With DFT (r2SCAN), we obtain for CuCd3 [#194] a theoretical density of 9.08 g cm⁻³, an energy above the lowest-energy combination of other phases of 55 meV/atom, a cohesive energy per atom of 1.73 eV/atom and a density of states at the Fermi level of 0.23 per eV per atom.